DFT results

compound, space group, case, method, energy of a vacancy of Nb with the RPA's correction [eV]
NbNi2Ir, Cmcm, neutral Nb vacancy, r2SCAN with the RPA's correction, 3.75